wurtzite ZnO with Na on 16.7% of the cation sites and Y on 16.7% of the cation sites, stress-free, one quasi-random Zn32Na8Y8O48 cell, single domain
functional: r²SCAN+rVV10
remark: this method missed its lab check; uncertain, as one strain is very soft
piezoelectric strain constant d31: -11.3 pm/V
piezoelectric strain constant d15: -15.1 pm/V

polar orthorhombic (Pca21) Hf0.5Zr0.5O2 with La on 12.5% of the cation sites, Ti on 6.25% of the cation sites and compensating vacancies on 3.12% of the O sites, stress-free, one quasi-random Hf13Zr13La4Ti2O62 cell, single domain, axis 1 the long one and 3 along the polarization as counted from fluorite
functional: r2SCAN
remark: not checked against measurements
piezoelectric strain constant d31: -0.3 pm/V
piezoelectric strain constant d32: -1.3 pm/V
piezoelectric strain constant d15: 2.1 pm/V
piezoelectric strain constant d24: 12.3 pm/V